Computed values

[r2SCAN] Bi1 Ir1 Mg2 Rh2 (space group P-3m1): net magnetization = 0.00 μB/atom